| crystal | symmetry | case | functional | bulk modulus [GPa] |
|---|---|---|---|---|
| Pt3Zn4 | No. 166 | - | DFT-HSE06 | 143 |
| Ta3Pd | No. 65 | at 8 gigapascals | DFT-r2SCAN | 240 |